Calculated properties

DFT-r2SCAN run on cubic Ca2RbCsH6 (Fm-3m, #225) finished: electron band mass = 0.49 m_e
MACE-MPA-0 (machine-learned potential) run on rhombohedral YNa2KCl6 (R3, #146), tellurium replacing chlorine (site 1 of 2), 1 out of 18 finished: substitution energy = 2.82 eV
HSE03 run on Hf3RhCu2, (110) film, about 9 Å thick ({110} on the underlying cubic axes), with Au for the outermost Cu finished: average DOS within approximately ±0.2 eV of the Fermi level = 0.688 states/eV per atom
DFT-PBEsol run on Pt6AuCu5 (Immm), neutral Pt-on-Cu antisite (site 2 of 3), 36-atom cell finished: average DOS within approximately ±0.4 eV of the Fermi level = 1.004 states/eV per atom
MS0 run on monoclinic Bi2Rh2Sr (P2_1/m, #11), (010) surface plane, 4.7 Å thin film finished: average DOS within approximately ±0.2 eV of the Fermi level = 0.550 states/eV per atom
DFT-r2SCAN run on hexagonal IrBa (P6_3/mmc, #194), platinum replacing iridium (site 1 of 2), 1 out of 16 finished: average DOS within approximately ±0.4 eV of the Fermi level = 1.077 states/eV per atom
PET-MAD-S 1.6 (machine-learned potential) run on orthorhombic Pt2B (Fddd, #70), (010) surface plane, 10.7 Å thin film finished: specific surface energy = 1.60 J/m²
DFT-PBEsol run on V8Cr3W (C2/m) finished: B0 = 224 GPa
HISS run on Sn5As4P (I4/mmm), (100) surface, 4.0 Å film (remark: doubtful: it includes the strain energy of another functional's geometry) finished: specific surface energy = 0.31 J/m²
DFT-HSE06 run on monoclinic Sn3Ge4Si5 (Cm, #8), antimony replacing tin (next to 2 Ge, 1 Si and 1 Sn), 1 out of 6 (remark: doubtful: it includes the strain energy of another functional's geometry) finished: substitution energy = 0.64 eV
DFT-HSE06 run on orthorhombic CoSc2As (Amm2, #38), zinc replacing arsenic, 1 out of 6 finished: average DOS within approximately ±0.4 eV of the Fermi level = 0.369 states/eV per atom
r2SCAN+D3(BJ) run on Sr2SeBr2, tellurium replacing bromine in a sheet, 1 out of 14 finished: substitution energy = 3.37 eV
DFT-PBEsol run on tetragonal Sn4CuTi (P4/mcc, #124) finished: single-crystal elastic constant C33 = 139.5 GPa, single-crystal elastic constant C44 = 18.64 GPa, VRH Poisson's ratio = 0.336, polycrystalline longitudinal sound velocity = 3.988 km s⁻¹, transverse wave speed cT in a polycrystalline solid = 1.982 km s⁻¹, Debye characteristic temperature from elastic data = 241.9 K
DFT-PBEsol run on LiLa2CuO2S2 (P-4m2), Mg substituting for Cu, 1 in 4 finished: calculated widest DOS gap near the Fermi level EF = 2.144 eV, calculated gap between the highest occupied and lowest unoccupied levels = 0.000 eV
DFT-HSE06 run on orthorhombic GaTi3 (Pmmn, #59) finished: average DOS within approximately ±0.2 eV of the Fermi level = 0.511 states/eV per atom
PBEsol+SOC run on monoclinic Al4GaIn3As8 (Pm, #6), neutral aluminum vacancy (site 1 of 4), simulation box of 32 atoms finished: largest on-site spin moment = 0.219 Bohr magnetons, maximum magnitude of the site-projected orbital moment = 0.003 Bohr magnetons
DFT-HSE06 run on hexagonal beryllia (P6_3/m, #176), (0001) surface plane, 5.5 Å thin film finished: VBM depth below vacuum = 8.61 eV
r2SCAN+rVV10 run on monoclinic Cr2NbS6 (C2/m, #12) finished: ΔEf = -0.99 eV/atom
PET-MAD-S 1.6 (machine-learned potential) run on trigonal ZnHgCdTe3 (P3m1, #156), neutral tellurium vacancy (site 1 of 6), 36-atom supercell, referenced to the pure elements finished: formation enthalpy = 2.13 eV
DFT-PBEsol run on cubic GaCoRuMn (F-43m, #216) finished: ΔEf = -0.18 eV/atom
DFT-PBEsol run on ScAl5N6 (P3m1), neutral N interstitial, 48-atom cell finished: total spin magnetic moment of the cell = 1 Bohr magnetons, largest on-site spin moment = 0.263 Bohr magnetons
DFT-PBEsol run on tetragonal Al2NiRh (P4/mmm, #123) finished: average DOS within approximately ±0.4 eV of the Fermi level = 0.490 states/eV per atom
vdW-DF-cx run on hexagonal Zr2Br3Cl3 (P-62m, #189), selenium replacing bromine, 1 out of 9 finished: calculated widest DOS gap near the Fermi level EF = 0.353 eV, calculated gap between the highest occupied and lowest unoccupied levels = 0.000 eV
DFT-HSE06 run on Ca2RuPt3Si4 (P-4m2), neutral Pt-on-Si antisite (site 2 of 3), 30-atom cell finished: average DOS within approximately ±0.4 eV of the Fermi level = 0.312 states/eV per atom
DFT-PBEsol run on post-perovskite MgGeO3 (Cmcm), (110) surface, 10.8 Å film finished: specific surface energy = 1.65 J/m²
DFT-r2SCAN run on monoclinic In2Au6Pd (C2/m, #12), (100) surface plane, 8.9 Å thin film finished: mean nearest-neighbor separation = 2.808 angstrom, distance between the top and bottom atomic planes of the slab = 7.379 angstrom, shortest interatomic distance = 2.772 angstrom
r2SCAN+SOC run on orthorhombic WVAsP (Pmn2_1, #31), (100) surface plane, 9.8 Å thin film finished: average DOS within approximately ±0.2 eV of the Fermi level = 0.600 states/eV per atom
DFT-PBEsol run on PtNiAl3 (P3m1) finished: average DOS within approximately ±0.2 eV of the Fermi level = 0.209 states/eV per atom
DFT (LDA) run on tetragonal SnRh2Y (I4/mmm, #139), (100) surface plane, 8.9 Å thin film finished: workfunction = 3.87 eV
r2SCAN+SOC run on tetragonal GaCuY2 (P4/mmm, #123) finished: ΔEf = -0.46 eV/atom
DFT-r2SCAN run on rhombohedral Al5In2P2As5 (R3m, #160) finished: a = 4.059 angstrom, length of lattice vector c = 69.71 angstrom
DFT-HSE06 run on monoclinic NbBa2Li3N4 (C2/c, #15), (001) surface plane, 14.3 Å thin film finished: specific surface energy = 0.88 J/m²